First-principles data

When a nearest-neighbor Ga_As–S_As pair in GaAs (charge 0, spin 1/2, about C1 symmetry, nucleus: As with 4 Ga at 2.45 to 2.49 Å, 3.94 Å from the atom with the most spin) is calculated with r2SCAN on HSE06 geometries (remark: sensitive to the k-mesh), the atomic spin population (Voronoi partitioning) is 0.063 electrons.
We ran HSE on C on Si's site next to Cl on C's site in 4H-SiC [P63mc] (4H polytype, charge +2, spin 1/2, on the hexagonal site of Si and the quasi-cubic site of C, about Cs symmetry, nucleus: Si with 4 C at 1.87 to 1.92 Å, 2.8 Å from the atom with the most spin, mean of 2 alike) and found that its atomic spin population (Voronoi partitioning) is 0.011 electrons, its s-projected spin magnetization within the atom's PAW sphere is 0.002 electrons, its l = 1 component of the spin population in the atom's PAW sphere is 0.004 electrons and its integrated d spin density inside the atomic PAW sphere is 0.001 electrons.
When Au on Zr's site in monoclinic ZrO2 [P21/c] (charge -2, spin 1/2, about C1 symmetry, nucleus: Zr with 7 O at 2.00 to 2.28 Å, 3.67 Å from the atom with the most spin) is calculated with DD-PBE0 on HSE06 geometries, the atomic spin population (Voronoi partitioning) is 0.007 electrons.
When a nearest-neighbor P_Si–Y_Hf pair in zircon-type HfSiO₄ (charge -1, spin 1/2, about C1 symmetry, nucleus: P with 4 O at 1.58 to 1.68 Å, part of the defect and with the most spin) is calculated with r2SCAN on HSE06 geometries (remark: this charge is never the stable one), the atomic spin population (Voronoi partitioning) is 0.483 electrons.
We ran HSE on the point defect Pd_Mg in MgO (charge -1, spin 1/2, about D4h symmetry, nucleus: Pd with 6 O at 2.24 to 2.38 Å, part of the defect and with the most spin) and found that its atomic spin population (Voronoi partitioning) is 0.781 electrons, its s-projected spin magnetization within the atom's PAW sphere is -0.001 electrons, its l = 1 component of the spin population in the atom's PAW sphere is -0.002 electrons and its integrated d spin density inside the atomic PAW sphere is 0.777 electrons.
When a nearest-neighbor In_Si–Pt_Si pair in Si (charge 0, spin 1/2, about Cs symmetry, nucleus: Si with 4 Si at 2.36 Å, 7.85 Å from the atom with the most spin, mean of 2 alike) is calculated with HSE, the atomic spin population (Voronoi partitioning) is 0.017 electrons, the s-projected spin magnetization within the atom's PAW sphere is 0.001 electrons, the l = 1 component of the spin population in the atom's PAW sphere is 0.006 electrons and the integrated d spin density inside the atomic PAW sphere is 0.001 electrons.
We ran PBEsol on HSE06 geometries on a nearest-neighbor Mg_Hf–Mg_Hf pair in o-HfO₂ [Pca2₁] (charge -1, spin 1/2, about C1 symmetry, nucleus: Hf with 7 O at 2.04 to 2.50 Å, 3.25 Å from the atom with the most spin) (remark: this charge is never the stable one; the electron may be partly the host's own) and found that its atomic spin population (Voronoi partitioning) is 0.005 electrons.
We ran r2SCAN on HSE06 geometries on S on N's site next to Si on Al's site in wurtzite AlN [P63mc] (charge +1, spin 1/2, about Cs symmetry, nucleus: Al with 4 N at 1.89 to 1.93 Å, 3.28 Å from the atom with the most spin) and found that its atomic spin population (Voronoi partitioning) is 0.017 electrons.
We ran PBEsol on HSE06 geometries on the point defect Os_Ti in rutile TiO₂ [P4₂/mnm] (charge +1, spin 3/2, about D2h symmetry, nucleus: Ti with 6 O at 1.93 to 2.00 Å, 3.59 Å from the atom with the most spin, mean of 4 alike) and found that its atomic spin population (Voronoi partitioning) is 0.026 electrons.
We ran HSE on Hf on Y's site next to a vacancy of Y in cubic Y2O3 [Ia-3] (charge -1, spin 1/2, on the Y site with 6 O at a mean 2.28 Å and the Y site with 6 O at a mean 2.28 Å, about C1 symmetry, nucleus: Y with 6 O at 2.23 to 2.32 Å, 2.3 Å from the atom with the most spin) (remark: this charge is never the stable one) and found that its atomic spin population (Voronoi partitioning) is -0.006 electrons, its s-projected spin magnetization within the atom's PAW sphere is -0.001 electrons, its l = 1 component of the spin population in the atom's PAW sphere is -0.004 electrons, its integrated d spin density inside the atomic PAW sphere is -0.008 electrons and its f-orbital spin population in the atom's PAW sphere is 0.001 electrons.
When a nearest-neighbor Zr_La–Hᵢ pair in hexagonal La₂O₃ (charge +1, spin 1/2, about C1 symmetry, nucleus: La with 7 O at 2.35 to 2.73 Å, 3.44 Å from the atom with the most spin) is calculated with HSE (remark: this charge is never the stable one), the atomic spin population (Voronoi partitioning) is 0.011 electrons, the s-projected spin magnetization within the atom's PAW sphere is 0.001 electrons, the l = 1 component of the spin population in the atom's PAW sphere is 0.002 electrons, the integrated d spin density inside the atomic PAW sphere is 0.005 electrons and the f-orbital spin population in the atom's PAW sphere is 0.002 electrons.
We ran r2SCAN on HSE06 geometries on a nearest-neighbor v_O–v_O pair in ZrSiO₄ [I4₁/amd] (charge -3, spin 1/2, about C1 symmetry, nucleus: Zr with 6 O at 2.13 to 2.72 Å and 1 Zr at 3.09 Å, 3.09 Å from the atom with the most spin) and found that its atomic spin population (Voronoi partitioning) is 0.212 electrons.
When vanadium at the silicon position in Si₂N₂O [Cmc2₁] (charge -2, spin 3/2, about C1 symmetry, nucleus: Si with 1 O at 1.63 Å and 3 N at 1.63 to 1.75 Å, 3.06 Å from the atom with the most spin) is calculated with DD-PBE0 on HSE06 geometries, the atomic spin population (Voronoi partitioning) is 0.014 electrons.
We ran r2SCAN on HSE06 geometries on a nearest-neighbor Sc_Hf–Ta_Hf pair in ordered Hf₀.₅Zr₀.₅O₂ [Pc] (polar orthorhombic phase, Hf and Zr in alternate (001) planes, charge +1, spin 1/2, about C1 symmetry, nucleus: Hf with 7 O at 2.04 to 2.25 Å, 2.25 Å from the atom with the most spin) and found that its atomic spin population (Voronoi partitioning) is -0.012 electrons.
We ran DD-PBE0 on HSE06 geometries on the point defect Nb_Si in zinc-blende Si₀.₅Ge₀.₅ (an ordered alloy, charge 0, spin 1/2, about D2d symmetry, nucleus: Ge with 3 Si at 2.39 to 2.40 Å and 1 Nb at 2.54 Å, 2.54 Å from the atom with the most spin, mean of 4 alike) and found that its atomic spin population (Voronoi partitioning) is 0.012 electrons.
When C on P's site next to Cd on In's site in zinc-blende InP [F-43m] (charge -1, spin 1/2, about C3v symmetry, nucleus: In with 4 P at 2.55 to 2.56 Å, 4.68 Å from the atom with the most spin, mean of 3 alike) is calculated with HSE, the atomic spin population (Voronoi partitioning) is -0.001 electrons, the s-projected spin magnetization within the atom's PAW sphere is -0.001 electrons, the l = 1 component of the spin population in the atom's PAW sphere is -0.002 electrons and the integrated d spin density inside the atomic PAW sphere is 0.001 electrons.
When the point defect Sb_Ga in GaP (charge -1, spin 1/2, about C3v symmetry, nucleus: P with 4 Ga at 2.36 to 2.37 Å, 6.65 Å from the atom with the most spin, mean of 3 alike) is calculated with r2SCAN on HSE06 geometries, the atomic spin population (Voronoi partitioning) is 0.010 electrons.
We ran DD-PBE0 on HSE06 geometries on Si on C's site next to a vacancy of C in C [Fd-3m] (charge 0, spin 1, about D3d symmetry, nucleus: Si with 6 C at 1.98 to 1.99 Å, part of the defect, 1.98 Å from the atom with the most spin) and found that its atomic spin population (Voronoi partitioning) is 0.037 electrons.
When a nearest-neighbor Ge_Si–Mg_Si pair in β-Si₃N₄ (charge -1, spin 1/2, about Cs symmetry, nucleus: Si with 4 N at 1.72 to 1.74 Å, 3.41 Å from the atom with the most spin, mean of 2 alike) is calculated with HSE, the atomic spin population (Voronoi partitioning) is 0.000 electrons, the l = 1 component of the spin population in the atom's PAW sphere is -0.001 electrons and the integrated d spin density inside the atomic PAW sphere is 0.001 electrons.
When the point defect Se_O in alpha-Al₂O₃ (charge +1, spin 1/2, about C2 symmetry, nucleus: Se with 4 Al at 2.18 to 2.33 Å, part of the defect and with the most spin) is calculated with PBEsol on HSE06 geometries (remark: this charge is never the stable one), the atomic spin population (Voronoi partitioning) is 0.529 electrons.
When a nearest-neighbor N_O–Sb_Sn pair in rutile SnO₂ [P4₂/mnm] (charge +1, spin 1/2, about Cs symmetry, nucleus: Sn with 5 O at 2.02 to 2.07 Å and 1 N at 2.14 Å, 2.14 Å from the atom with the most spin) is calculated with HSE, the atomic spin population (Voronoi partitioning) is -0.005 electrons, the s-projected spin magnetization within the atom's PAW sphere is -0.005 electrons, the l = 1 component of the spin population in the atom's PAW sphere is -0.008 electrons and the f-orbital spin population in the atom's PAW sphere is 0.003 electrons.
When Pt on Ge's site in diamond-cubic Ge [Fd-3m] (at the measured lattice, charge -1, spin 1/2, about Cs symmetry, nucleus: Ge with 4 Ge at 2.44 to 2.45 Å, 4.02 Å from the atom with the most spin, mean of 2 alike) is calculated with r2SCAN on HSE06 geometries (remark: sensitive to the k-mesh), the atomic spin population (Voronoi partitioning) is 0.043 electrons.
When the point defect Auᵢ in GaN (charge +2, spin 1/2, about Cs symmetry, nucleus: Au with 2 N at 1.90 to 2.08 Å and 2 Ga at 2.33 to 2.42 Å, part of the defect, 1.9 Å from the atom with the most spin) is calculated with HSE, the atomic spin population (Voronoi partitioning) is 0.101 electrons, the s-projected spin magnetization within the atom's PAW sphere is -0.007 electrons, the l = 1 component of the spin population in the atom's PAW sphere is -0.001 electrons and the integrated d spin density inside the atomic PAW sphere is 0.103 electrons.